Calculated properties

Bi2GaSbTe6 (Pm), on the lattice of Bi2InSbTe6 by DFT-HSE06 => calculated electronic band gap 0.49 eV
Hf2S2SeTe (Cm), Cm order with 50% unlike pairs by DFT (LDA) (remark: doubtful: it includes the strain energy of another functional's geometry) => energy relative to the Pm ordering with 60% unlike pairs -10.10 meV atom⁻¹